Simulation summary

D019 WIr3 (space group P63/mmc), (0001) surface, slab: large by BEEF-vdW, on RPBE's structures → E_ads(O) from BEEF-vdW -0.89 eV, BEEF-vdW adsorption energy of CO -1.66 eV, oxygen adsorption energy minus CO adsorption energy calculated with the BEEF-vdW functional 0.77 eV
WAs2O7 (space group P21), neutral O vacancy by r²SCAN+U → change in total supercell magnetisation on introducing a vacancy 0.00 Bohr magnetons